DFT results

bare NiSi(010), in the setting Pnma, whose b is the shortest axis, surface Ni atom (bonded to 4 Si, and to Cl of the adsorbate; 0.1 Å above the adsorbate-free surface's top heavy atom; one of 2 alike) beside intact adsorbed SiHCl3, coverage 0.89 per nm²
functional: PBEsol ΔSCF on r2SCAN+rVV10 geometries
remark: its lab check passed, but had no case like this; the thin slab distorts; the surface is metastable, as it has a lower form; at best metastable, as a reacted form is lower
ΔE$_B$(Ni 2p3/2) relative to the substrate line: -0.82 eV